Compound; Symmetry; Case; Functional; Result; observed
hexagonal Nb3Mn3GeSiB; P-6; double counting: fixed, bands: pbesol, kelvin: 600; PBEsol+DMFT at 600 K with a fixed double counting, paramagnetic; "charge gap of the paramagnetic DMFT solution 0.0 eV; DFT+DMFT mass enhancement factor 2.21; Sommerfeld coefficient γ per formula unit from DMFT 34.4 mJ/(mol K²); maximum single-axis long-lived local moment of the paramagnetic phase from DMFT 1.02 μB; largest equal-time local moment ⟨m_z²⟩^(1/2) from dynamical mean-field theory (DMFT) 2.28 μB"; -
tetragonal Y2Fe3CoGe4; P-4m2; -; r2SCAN; "volumetric mass density 6.96 g cm⁻³; decomposition energy (negative if stable) 22 meV/atom; cohesive energy E_c 4.72 eV per atom; electronic DOS g(E_F) 0.34 per eV per atom"; -
hexagonal ZrRuP2; P6_3/mmc; -; r2SCAN+rVV10; "volumetric mass density 6.57 g cm⁻³; decomposition energy (negative if stable) 263 meV/atom; cohesive energy E_c 5.80 eV per atom; electronic DOS g(E_F) 0.66 per eV per atom"; -
hexagonal Ti4GeN3; P6_3/mmc; -; isotropic Eliashberg theory in r2SCAN; T_c obtained from the isotropic Eliashberg equations with the r²SCAN functional 3.7 K; -
tetragonal Ru2FeAl; P4/mmm; -; r2SCAN; volume 13 Å³/atom; -
monoclinic Au2IrO3; Pm; -; r2SCAN; calculated band-gap energy 0.0 eV; -
trigonal bismuthyl iodide; P3m1; -; HSE06; calculated band-gap energy 2.1 eV; BiOI (P4/nmm): band gap 1.89 eV (298 K, indirect, optical absorption)
trigonal Pb3Sn2GeTe6; P3m1; ISPIN = 1; r2SCAN+rVV10; "volumetric mass density 7.32 g cm⁻³; cohesive energy E_c 3.27 eV per atom"; -
monoclinic MgW3O8; P2/m; -; r2SCAN+U; bulk modulus B_0 202 GPa; -
rhombohedral La7Zr5Os3O28; R-3m; -; r2SCAN; "E(lowest collinear) − E(noncollinear) 0.0 meV per magnetic atom; noncollinear stabilization energy with the crystal structure held fixed 22.2 meV per magnetic atom; energy gain of noncoplanar order over the lowest coplanar or collinear state 0.0 meV per magnetic atom; E(trial's own order) − E(lowest order found, collinear or not) 0.0 meV per magnetic atom; net magnetization per magnetic atom after relaxation of the spin directions 0.00 μB; magnetisation with non-collinear order allowed 0.00 T"; -
cubic ScCoNi4; F-43m; -; r2SCAN; "volumetric mass density 7.63 g cm⁻³; decomposition energy (negative if stable) 64 meV/atom; cohesive energy E_c 4.77 eV per atom; electronic DOS g(E_F) 0.78 per eV per atom"; -
anti-Ruddlesden–Popper Ca4As2O; I4/mmm; (101) surface; r2SCAN+rVV10; surface energy 0.9 J/m^2; -
rhombohedral Cu6WO6F6; R-3; -; r2SCAN; "largest local moment 0.70 μB; magnetisation μ_0M 0.00 T; energy by which FM order is favored over the best competing order -3 meV per magnetic atom"; -
LaRhO3; Pnma; -; r2SCAN; net spin moment 0.0 μB per atom; -
Zr4TaW2Tc3C5; P4/mmm; -; r2SCAN; "shear modulus 166 GPa; elastic modulus (E) 413 GPa"; -
triclinic ZrN2O5; P-1; -; r2SCAN+rVV10; "volumetric mass density 3.26 g cm⁻³; decomposition energy (negative if stable) 61 meV/atom; cohesive energy E_c 5.23 eV per atom"; -